Calculated properties

1. Ba2NiGa (R3m): PBEsol density 4.90 g/cm³, energy above competing phases 23 meV/atom, states at Fermi level 1.08 per eV per atom
2. Ga3AlP4 (I-42m): r2SCAN+rVV10 density 3.71 g/cm³, energy above competing phases 3 meV/atom, cohesive energy 3.95 eV/atom
3. Na3V4O12 (P1): r2SCAN density 3.23 g/cm³, energy above competing phases 99 meV/atom, cohesive energy 5.29 eV/atom, states at Fermi level 0.12 per eV per atom
4. CuMg(SO4)2 (P2_1/c): r2SCAN+U density 3.36 g/cm³, energy above competing phases -11 meV/atom
5. HgGeTe (Imm2): r2SCAN+rVV10 density 7.27 g/cm³, energy above competing phases 90 meV/atom, cohesive energy 2.45 eV/atom, states at Fermi level 0.01 per eV per atom
6. CaMgAu (Pnma): r2SCAN density 6.15 g/cm³, energy above competing phases -46 meV/atom, cohesive energy 3.09 eV/atom, states at Fermi level 0.47 per eV per atom
7. CuMgGaTe3 (Cm): r2SCAN+rVV10 density 5.15 g/cm³, energy above competing phases 38 meV/atom, cohesive energy 3.27 eV/atom
8. Sc5TiN6 (C2/m): r2SCAN density 4.50 g/cm³, energy above competing phases -3 meV/atom, cohesive energy 6.61 eV/atom, states at Fermi level 0.14 per eV per atom